| crystal | symmetry | case | functional | remark | result |
|---|---|---|---|---|---|
| hydrogen-passivated (2×1) reconstruction of the silicon (001) surface, outside the reaction site | - | reaction PHC(CH3)3* → PH2* + CH2C(CH3)2(g) (β-hydride elimination; the group's β H atom goes to the P atom that bore the alkyl) at the two atoms of one dimer (Si-PHC(CH3)3 and Si-H), 2.36 nm² surface cell | r²SCAN+rVV10 | not checked against measurements; a lower path may exist; a structure isn't fully relaxed | activation barrier 2.45 eV; reverse barrier (from the adsorbed products) 1.55 eV |
| monoclinic HfO2(001) hydroxylated to 7.6 bridging OH/nm² | - | reaction O-H* + O-SiH3* → (O)2SiH2* + H2 (later ligand exchange; following O-H* + SiH3(NiPr2) → O-SiH3* + HNiPr2; the grafted Si is bonded to one O of the surface), 1.06 nm² supercell | r²SCAN+rVV10 | may be largely strain | zero-point correction to the reaction energy (to the separated products) -0.21 eV |
| SiO2/Si(110) interface | - | O atom (bonded to 2 Si at 1.61 to 1.62 Å with an angle of 165°; 2.4 Å from the defect's centre; 3.0 Å into the amorphous SiO2 from the interface) at an O vacancy (charge 0; 0.9 Å into the amorphous SiO2 from the interface) in a stack | PBEsol ΔSCF on HSE06 geometries | atoms' shifts narrowly missed their lab check; one small model of the interface | core-level O 1s binding-energy shift (relative to the mean line inside the amorphous SiO2 without the defect) -0.32 eV; initial-state part of the O 1s shift (relative to the mean line inside the amorphous SiO2 without the defect) 0.16 eV; final-state (screening) part of the O 1s shift (relative to the mean line inside the amorphous SiO2 without the defect) -0.48 eV |
| Mo2C | Pbcn | tin impurity atoms dissolved, rich limits from the elemental reference phases or the onset of spontaneous vacancy formation, neglecting secondary compound phases | RPBE on r²SCAN geometries | the same calculation in r2SCAN missed its lab check; this route is in doubt | equilibrium activation energy of diffusion by Mo vacancies, from its most stable site (Mo-rich) 4.84 eV; equilibrium activation energy of diffusion by Mo vacancies, from its most stable site (C-rich) 4.57 eV |
| Q³ α-cristobalite SiO2(101) surface (4.9 SiOH nm⁻²) | - | band of the O-H stretch of OH bonded to C and Hf (one mode per cell) at the reacting site after the step O-HfCl3* + glycol → O-HfCl2(OCH2CH2OH)* + HCl (earlier: HfCl4 binds at O-H and loses Cl as HCl), cell area 1.6 nm² | PBEsol | another conformer than in r2SCAN+rVV10; the product may have lower forms | mean length of the stretching bonds 0.975 Å |
| beryllium- and hafnium-codoped wurtzite GaN, with 16.7% and 16.7% of cation sites occupied, respectively | - | zero pressure, one Ga32Be8Hf8N48 SQS | HSE06 | the same calculation in r2SCAN+rVV10 missed its lab check | optical permittivity perpendicular to c 5.39; optical permittivity along c 5.55 |
| wurtzite GaN | - | complex formed by a missing nitrogen atom and gallium-site tin, ground-state configuration in each charge state | HSE06 | it may have changed its form; not checked against measurements | transition level above the valence band top at -2% biaxial strain in the (001) plane (+2/+1) 2.312 eV |
| gaseous SnCp | - | name: (cyclopentadienyl)tin | G0W0@ωB97X-D3(BJ)//ωB97X-D3(BJ) | not checked against measurements | binding energy of occupied level 1 (counted from the highest, with levels of like energy grouped) 5.9 eV; binding energy of occupied level 2 (counted from the highest, with levels of like energy grouped) 8.7 eV; binding energy of occupied level 3 (counted from the highest, with levels of like energy grouped) 8.9 eV; binding energy of occupied level 4 (counted from the highest, with levels of like energy grouped) 10.7 eV; binding energy of occupied level 5 (counted from the highest, with levels of like energy grouped) 11.3 eV; binding energy of occupied level 6 (counted from the highest, with levels of like energy grouped) 13.0 eV |